Q: What does ωB97M-V//ωB97X-D3(BJ) give for the gas-phase dissociative ionization e⁻ + TaCl4(OPh) → TaCl4 + OPh⁺ + 2 e⁻ (remark: not checked against measurements)?
A: The thermochemical threshold energy at 0 K is 11.73 eV.